{"compound": "hexagonal GaN", "system": "N self-interstitial, charge 0, spin 1/2, about Cs symmetry, nucleus: Ga with 4 N at 1.97 to 2.07 Å, 3.41 Å from the atom with the most spin", "method": "DD-PBE0 on HSE06 geometries", "remark": "the isotropic part lacks core polarization", "isotropic ⁶⁹Ga hyperfine coupling a [MHz]": -13.8, "axial ⁶⁹Ga hyperfine coupling b (A∥ = a + 2b) [MHz]": 0.06}
{"compound": "B4 OZn", "system": "defect pair of a Ga-on-Zn substitution and a Zn-site vacancy, charge +1, spin 1, about Cs symmetry, nucleus: Ga with 4 O at 1.81 to 1.90 Å, part of the defect, 4.77 Å from the atom with the most spin", "method": "DD-PBE0 on HSE06 geometries", "remark": "the isotropic part lacks core polarization", "isotropic ⁶⁹Ga hyperfine coupling a [MHz]": -1.41, "axial ⁶⁹Ga hyperfine coupling b (A∥ = a + 2b) [MHz]": 0.14}
{"compound": "beta-Ga2O3", "system": "Ga-site vacancy, charge 0, spin 1/2, on the Ga site with 4 O at a mean 1.84 Å, about C1 symmetry, nucleus: Ga with 4 O at 1.83 to 1.85 Å, 3.98 Å from the atom with the most spin", "method": "DD-PBE0 on HSE06 geometries", "remark": "this charge is never the stable one; the isotropic part lacks core polarization", "isotropic ⁶⁹Ga hyperfine coupling a [MHz]": 3.33, "axial ⁶⁹Ga hyperfine coupling b (A∥ = a + 2b) [MHz]": 0.92}
{"compound": "zinc-blende GaP", "space_group": "F-43m, #216", "system": "Ga self-interstitial, charge 0, spin 1/2, about Cs symmetry, nucleus: Ga with 3 P at 2.38 to 2.62 Å and 4 Ga at 2.67 to 2.76 Å, part of the defect, 2.67 Å from the atom with the most spin", "method": "HSE06 hybrid DFT", "remark": "this charge is never the stable one; the state is in doubt; the isotropic part lacks core polarization", "isotropic ⁶⁹Ga hyperfine coupling a [MHz]": 10.1, "axial ⁶⁹Ga hyperfine coupling b (A∥ = a + 2b) [MHz]": 16.7}
{"compound": "GaInO4Zn", "space_group": "P2/m, #10", "system": "Se-on-O substitution, Ga and Zn ordered in rows, charge +1, spin 1/2, on the O site with 2 Ga and 2 Zn at a mean 2.03 Å, about Cs symmetry, nucleus: Ga with 3 O at 1.81 to 1.88 Å and 1 Se at 2.33 Å, 2.33 Å from the atom with the most spin, mean of 2 alike", "method": "DD-PBE0 on HSE06 geometries", "remark": "this charge is never the stable one; the isotropic part lacks core polarization", "isotropic ⁶⁹Ga hyperfine coupling a [MHz]": -40.2, "axial ⁶⁹Ga hyperfine coupling b (A∥ = a + 2b) [MHz]": -1.18}
{"compound": "zinc-blende GaAs", "space_group": "F-43m", "system": "interstitial N, charge 0, spin 1/2, about C2v symmetry, nucleus: Ga with 4 As at 2.46 to 2.49 Å, 6.28 Å from the atom with the most spin, mean of 2 alike", "method": "r2SCAN on HSE06 geometries", "remark": "the isotropic part lacks core polarization; in a test radical the isotropic part was over 25% off the all-electron value", "isotropic ⁶⁹Ga hyperfine coupling a [MHz]": 30.1, "axial ⁶⁹Ga hyperfine coupling b (A∥ = a + 2b) [MHz]": 2.56}
{"compound": "alpha-quartz SiO2", "space_group": "P3221", "system": "Ga on Si's site next to interstitial H, charge -1, spin 1/2, about C1 symmetry, nucleus: Ga with 3 O at 1.82 to 1.93 Å, part of the defect and with the most spin", "method": "PBEsol on HSE06 geometries", "remark": "this charge is never the stable one; the isotropic part lacks core polarization", "isotropic ⁶⁹Ga hyperfine coupling a [MHz]": 4169, "axial ⁶⁹Ga hyperfine coupling b (A∥ = a + 2b) [MHz]": 81.5}